Computed values

compound & space group & system & functional & result \\
\hline
CaRuO4 & I41/amd & Ir substituting for Ru, 1 in 8 & hybrid DFT (HSE06) & calculated widest band gap in the vicinity of the Fermi level 2.120 eV; calculated ε(lowest unoccupied) − ε(highest occupied) 2.120 eV; net spin magnetization integrated over the cell 1 Bohr magnetons; maximum atom-resolved spin moment 0.927 Bohr magnetons \\
Ga3 In1 P2 Sb2 & C2, No. 5 & Al(In) defect, 1 in every 4 substituted & hybrid DFT (HSE06) & calculated widest band gap in the vicinity of the Fermi level 1.383 eV; calculated ε(lowest unoccupied) − ε(highest occupied) 1.383 eV \\
Al3 N1 P2 & Imm2, No. 44 & Pb(Al) defect (next to 2 N), 1 in every 27 substituted & DFT (PBEsol) & calculated widest band gap in the vicinity of the Fermi level 0.466 eV; calculated ε(lowest unoccupied) − ε(highest occupied) 0.000 eV \\
Cd1 Mg3 O8 Sn2 & C2/m, No. 12 & Sb(Sn) defect, 1 in every 4 substituted & DFT-LDA & calculated widest band gap in the vicinity of the Fermi level 0.904 eV; calculated ε(lowest unoccupied) − ε(highest occupied) 0.000 eV \\
In2Ga2SeTe3 & P3m1 & - & HSE06+D3(BJ) & calculated widest band gap in the vicinity of the Fermi level 0.351 eV; calculated ε(lowest unoccupied) − ε(highest occupied) 0.351 eV \\
Au1 O2 Rh1 & P6₃/mmc, No. 194 & - & HSE12s & calculated widest band gap in the vicinity of the Fermi level 2.009 eV; calculated ε(lowest unoccupied) − ε(highest occupied) 2.009 eV \\
Al7 In1 P8 & Cm, No. 8 & As(P) defect (site 4 of 8), 1 in every 24 substituted & hybrid DFT (HSE06) & calculated widest band gap in the vicinity of the Fermi level 1.700 eV; calculated ε(lowest unoccupied) − ε(highest occupied) 1.700 eV \\
KCrS2O8 & P-3 & - & DFT (PBEsol) & calculated widest band gap in the vicinity of the Fermi level 2.039 eV; calculated ε(lowest unoccupied) − ε(highest occupied) 2.039 eV \\
CdGeTeO6 & P312 & - & HSE03 & calculated widest band gap in the vicinity of the Fermi level 3.525 eV; calculated ε(lowest unoccupied) − ε(highest occupied) 3.525 eV \\
Pb3 S4 Sr1 & Cmmm, No. 65 & Sb(S) defect (next to 5 Pb and 1 Sr), 1 in every 16 substituted & hybrid DFT (HSE06) & calculated widest band gap in the vicinity of the Fermi level 1.075 eV; calculated ε(lowest unoccupied) − ε(highest occupied) 0.000 eV \\
Cd1 Te6 Zn5 & R3, No. 146 & V(Te)⁰ defect (site 3 of 4), cell size N_atoms = 24 & hybrid DFT (HSE06) & calculated widest band gap in the vicinity of the Fermi level 2.163 eV; calculated ε(lowest unoccupied) − ε(highest occupied) 2.163 eV \\
Ge3 N8 Si2 Sn1 & R-3m, No. 166 & - & vdW-DF-cx & calculated widest band gap in the vicinity of the Fermi level 1.347 eV; calculated ε(lowest unoccupied) − ε(highest occupied) 1.347 eV \\